DFT results

Task: estimate the rev-vdW-DF2 result for ordered Ge₀.₇₅Si₀.₂₅C (space group P6̄m2) (uniaxially strained by +2% along [112̄0]).
Answer: volume 15.4 Å³/atom